WC run on Pd3Ag4 in Immm, (100) surface, 7.0 Å film (remark: doubtful: it includes the strain energy of another functional's geometry) finished: surface energy σ = 1.48 J m⁻²
PET-OMAD-S (machine-learned potential) run on Bi1 La3 S2 in P3̄m1 finished: volume per atom = 28.0 A^3/atom
hybrid DFT (HSE06) run on Cr1 Pd8(100) surface in I4/mmm, 16.4 Å thick (remark: not the ground state; doubtful) finished: electron work function = 4.67 eV
OFR2 run on Ga2 Ti1(001) surface in I4₁/amd, 12.1 Å thick finished: N(E) within ~0.2 eV of E_F = 0.414 states/eV per atom
hybrid DFT (HSE06) run on L12 Pd3Sn in Pm-3m, Rh substituting for Pd, 1 in 24 (remark: doubtful: it includes the strain energy of another functional's geometry) finished: ΔE_sub = 0.72 eV
SevenNet-l3i5 (machine-learned potential) run on F6 Pd1 Tl2(101̄0) surface in P3̄m1, 10.2 Å thick finished: surface energy σ = 0.13 J m⁻²
PET-OMAD-S (machine-learned potential) run on ordered In₀.₅Ga₀.₅Sb in R3m, neutral Ga-on-In antisite defect (Ga_In) (site 2 of 2), relative to the pure elements, supercell of 32 atoms finished: formation energy E_f = -0.13 eV
vdW-DF3-opt1 run on Rh6 Ti5 V1(001) surface in Immm, 12.1 Å thick (remark: doubtful: it includes the strain energy of another functional's geometry) finished: surface energy σ = 2.48 J m⁻²
r²SCAN+D3(BJ) run on Ca2Cu2PAs in P-6m2, neutral Cu-on-Ca antisite, 24-atom cell finished: N(E) within ~0.4 eV of E_F = 0.122 states/eV per atom
DFT (PBEsol) run on Ti2V2C3 in C2/m, (001) surface, 4.9 Å film finished: N(E) within ~0.2 eV of E_F = 1.014 states/eV per atom
HISS+SOC run on Hg6 Se3 Te4 Zn1 in Cm, neutral Se-on-Hg antisite defect (Se_Hg) (site 5 of 6), cell size N_atoms = 42 finished: theoretical highest occupied to lowest unoccupied eigenvalue gap = 0.057 eV
TASK run on As2 Ge3 P1 in C2/m finished: harmonic average of the effective mass of holes over crystal directions = 0.355 mₑ
PET-OMAD-S+D3(BJ) (machine-learned potential) run on As1 Sb1 Sr3(100) surface in Pmmn, 4.7 Å thick finished: surface energy σ = 0.83 J m⁻²
BEEF-vdW run on Ag1 Cu1 Fe2 O4 in P6̄m2, Au substituting for Ag (Au_Ag), on 1 of 4 sublattice sites (remark: doubtful: the moment doesn't fit the electron count, so bands are partly filled on this k-mesh) finished: total magnetic moment per cell = 38.47 μ_B, largest local magnetic moment (spin contribution) = 3.933 μ_B
HSE06+D3(BJ) run on I3 Nb1 Te1 in P2/c finished: theoretical minimum direct band gap = 1.306 eV
HSE12 run on Cr2AgS4 in C2/m finished: total magnetic moment per atom = 0.72 Bohr magnetons per atom
DFT (r2SCAN) run on C5 W3 Zr3 in Cm, Hf substituting for Zr (Hf_Zr) (site 1 of 2), 11.1% Hf substitution finished: unit-cell parameter a = 5.522 Å, unit-cell parameter b = 9.534 Å, c lattice constant = 5.550 Å, ⟨d_NN⟩ (dopant site, 5-fold coordination) = 2.257 Å, relative change in volume per atom = -0.325 %
hybrid DFT (HSE06) run on Ge1 Hg1 Mg1 P4 Pb1 in I4̄ finished: volume per atom = 24.2 A^3/atom
SG4 run on C3 Ge3 Pb3 Sn1 in R3m finished: N(E) within ~0.4 eV of E_F = 0.388 states/eV per atom
r²SCAN+rVV10 run on CoPdP in P4/nmm, Mn substituting for Co, 1 in 8 finished: ΔE_sub = 0.46 eV
DFT (r2SCAN) run on MgYAg6 in C2/m, neutral Y vacancy, 32-atom cell, from the pure elements finished: formation energy E_f = 2.21 eV
AM05 run on Mg1 Rh1 Sb1 in F4̄3m, In substituting for Mg (In_Mg), on 1 of 8 sublattice sites (remark: doubtful: it includes the strain energy of another functional's geometry) finished: ΔE_sub = 0.32 eV
DFT (r2SCAN) run on In3 Ni2 in P3̄m1 (remark: doubtful: the k-mesh, or the interpolation on it, may be too coarse) finished: unit-cell parameter a = 4.388 Å, c lattice constant = 5.280 Å; vs measured: a = 4.387, c = 5.295 Å (δ', D5_13)
DFT (r2SCAN) run on Cd2 S2 Se1 Sn1(112̄0) surface in P3m1, 5.9 Å thick finished: average nearest-neighbor distance ⟨d_NN⟩ = 2.620 Å, slab thickness between the outermost nuclei = 4.315 Å, shortest interatomic distance = 2.522 Å